Q: What does r2SCAN give for Li2MgGeO4 (P4122)?
A: The density is 4.24 g/cm3, the energy relative to the most stable decomposition products is 27 meV per atom and the atomisation energy per atom is 4.82 eV atom⁻¹.

Q: What does r2SCAN give for cubic LiAuSn (No. 216)?
A: The density is 8.45 g/cm3, the energy relative to the most stable decomposition products is 17 meV per atom and the density of states at the Fermi energy is 0.40 per eV per atom.

Q: What does r2SCAN give for tetragonal Na2CaZrF8 (No. 82)?
A: The density is 3.51 g/cm3, the energy relative to the most stable decomposition products is 21 meV per atom and the atomisation energy per atom is 5.19 eV atom⁻¹.

Q: What does r2SCAN give for tetragonal sodium gallium hydride (No. 88)?
A: The density is 2.29 g/cm3, the energy relative to the most stable decomposition products is 9 meV per atom and the atomisation energy per atom is 2.37 eV atom⁻¹.

Q: What does r2SCAN give for Cs2O2 (Immm)?
A: The density is 4.70 g/cm3, the energy relative to the most stable decomposition products is -84 meV per atom and the atomisation energy per atom is 2.91 eV atom⁻¹.
Experimentally, Cs2O2 (Immm) has a density of 4.74 g/cm³ (powder, X-ray density).

Q: What does r2SCAN give for trigonal ordered K0.5NaLi0.5SO4 (No. 147)?
A: The density is 2.81 g/cm3, the energy relative to the most stable decomposition products is 17 meV per atom and the atomisation energy per atom is 4.37 eV atom⁻¹.

Task: estimate the r2SCAN result for Hf2Se (P-3m1).
Answer: density 11.51 g/cm3, atomisation energy per atom 5.95 eV atom⁻¹ and density of states at the Fermi energy 0.287 per eV per atom

Task: estimate the r2SCAN result for monoclinic ScNbNi2P2 (No. 11).
Answer: density 6.60 g/cm3, energy relative to the most stable decomposition products 16 meV per atom, atomisation energy per atom 5.50 eV atom⁻¹ and density of states at the Fermi energy 0.24 per eV per atom